Calculated properties

Within HSE06, as a correction to r2SCAN+rVV10, the (0001) trigonal CaBi4O9 surface (P-3, #147) is found to have a HSE06 ionisation potential (IP) of 7.78 eV and an EA (HSE06, most stable surface) of 7.27 eV.
Within HSE06, as a correction to r2SCAN+rVV10, the (130) orthorhombic Cs3LiAg2TeS2 surface (Cmcm, #63) is found to have a HSE06 ionisation potential (IP) of 3.20 eV and an EA (HSE06, most stable surface) of 1.28 eV.
the (11-20) rhombohedral ZnGa3As3Te surface (R3m, #160) (against: TiO2) was studied in HSE06, as a correction to r2SCAN+rVV10, where its HSE06 ionisation potential (IP) equals 5.31 eV and its HSE06 electron affinity equals 4.16 eV.
Within HSE06, as a correction to r2SCAN, the (10-10) trigonal SbSi6N7 surface (P31c, #159) (against: Si) is found to have a HSE06 ionisation potential (IP) of 5.81 eV and a HSE06 electron affinity of 2.26 eV.